Compound	Space group	Case	Functional	Remark	Result
hcp Li	P63/mmc	-	WC	-	electronic density of states near the Fermi level (within about 0.2 eV) 0.487 states/eV per atom; Fermi velocity averaged over the Fermi surface 7.986 10⁵ m/s
SnHfO$_4$	Cmmm	+0.8% (010) biaxial strain	GGA-PBEsol	-	longest center-to-vertex distance in the Sn coordination polyhedron 2.094 Å; ε$_{zz}$ (z normal to the (010) plane) -0.250 %
SnSi$_5$C$_6$	Cm	-	GFN1-xTB (tight binding)	doubtful	effective mass of electrons 0.43 m0
SrPbZr2O6	I-42m	+3% biaxial strain in the (001) plane	GGA-PBE	doubtful	effective mass of electrons 0.50 m0
Cu$_4$BeO$_6$	R$\bar{3}$m	-	GGA-PBE	-	lattice constant a 6.016 Å; lattice parameter c 12.35 Å; theoretical density 4.623 g/cc; ⟨d$_{NN}$⟩ 1.893 Å
Hf$_2$LaKO$_6$	Amm2	-	HSE06@PBE	-	calculated direct band gap 5.880 eV
SnNiAg$_2$	Pmn2$_1$	-	GGA-PBEsol	-	electronic density of states near the Fermi level (within about 0.2 eV) 0.466 states/eV per atom
Mg3ZnO4	Pm-3m	+2% biaxial strain in the (001) plane	r²SCAN	doubtful; without LO-TO splitting	highest-frequency Γ mode without LO–TO splitting 559 cm-1
Zn$_2$Mg$_5$O$_7$	C2/m	-	GGA-PBEsol	-	calculated bandgap energy 2.9 eV
SnZrO$_4$	Cmmm	-1% (010) biaxial strain	rigid-ion Morse (force field)	-	atomic volume 12 Å^3/atom
TiGeSi$_2$O$_8$	Immm	-1% (100) biaxial strain	rSCAN	-	atomic volume 9 Å^3/atom
AlInAsSb	P3m1	ε_[11$\bar{2}$0] = -1%, uniaxial	LDA	-	atomic volume 28 Å^3/atom